Computed values

crystal	space group	functional	remark	ΔEf [eV atom⁻¹]
Ba3V4O13	C2/c	MS-B86bl	doubtful: it includes the strain energy of another functional's geometry	-2.64
AuLa₃Zn₂	P4/mmm	r2SCAN+SOC	doubtful: it includes the strain energy of another functional's geometry	-0.51
AuBaGa₂	Cmcm	PET-MAD-S 1.6 (machine-learned potential)	-	-0.60
InScZr₄	Cmmm	HSE06	doubtful: it includes the strain energy of another functional's geometry	-0.18
Hf₃O₁₂Y₄	P1̄	SevenNet-l3i5+D3(BJ) (machine-learned potential)	-	-3.67
ordered Cu₂GeSe₂.₅S₀.₅	P1	r2SCAN+D3(BJ)-ATM	-	-0.30
Au₃Pt	I4/mmm	r2SCAN+SOC	doubtful: it includes the strain energy of another functional's geometry	0.02
SnGe3Te4	Cmc21	MACE-MPA-0 (machine-learned potential)	doubtful: it includes the strain energy of another functional's geometry	-0.12
AlMo₅Nb₆	Immm	optPBE-vdW	doubtful: it includes the strain energy of another functional's geometry	-0.15
Ac₄AsCd₄O₄P₃	I4mm	SevenNet-0 (machine-learned potential)	-	-1.80
BeCd₄Se₅	I4̄	r2SCAN	-	-0.77
BeHfSi	P6₃/mmc	PET-MAD-S 1.6 (machine-learned potential)	-	-0.68
AsBi₂Te	R3̄m	r2SCAN	-	-0.02
Ca₂O₈SrV₂	C2/m	LDA	doubtful: it includes the strain energy of another functional's geometry	-3.26
ILaNiO₆	P312	SOGGA	doubtful: it includes the strain energy of another functional's geometry	-1.48
Ba₂O₉Ru₃Sr	R3̄m	r2SCAN	-	-2.04